the orthorhombic PtO2 (100)/tetragonal Ca4Bi2O (001) heterointerface was studied in r2SCAN+rVV10 with HSE06 band edges, where its valence offset (film less substrate) equals -1.45 eV and its conduction offset (film less substrate) equals -0.26 eV.